DFT results

With transition-state theory on ωB97M-V//r2SCAN+rVV10, we obtain for the reaction O-H* + HfCl4 → O-HfCl3* + HCl at a full inhibitor layer of imidazole (bound by imidazole + OH* → C3H3N2* + H2O; 3.3 per nm²) on amorphous HfO<sub>2</sub> film surface with an areal OH density of 6.7/nm² (in-plane cell area 1.19 nm², pressure of the gas 10 Pa) (remark: not checked against measurements; an unconfirmed saddle; one patch of a glass that a learned potential made; the separated products may be too high; with estimated vibrations) a log10 of the net rate per site in s⁻¹, ignoring competing reactions (150 °C) of -0.2, a log10 of the net rate per site in s⁻¹, ignoring competing reactions (250 °C) of 2.4 and a log10 of the net rate per site in s⁻¹, ignoring competing reactions (350 °C) of 3.8.